DFT results

formula	system	theory	shortest bond from adsorbate Al to surface Cu [Å]	shortest bond from adsorbate Al to surface Al [Å]	shortest bond from adsorbate O to surface Al [Å]	shortest bond from adsorbate C to surface Al [Å]	Al-C bond length within the adsorbate [Å]	longest C-C bond length within the adsorbate [Å]
Al(CH3CH(CH2)CH3)(hfac) adsorbed on Al/Cu-terminated η2-CuAl(001) (axes b < c < a)	hfac: hexafluoroacetylacetonate	rev-vdW-DF2	2.39	2.90	1.91	2.17	1.97	1.54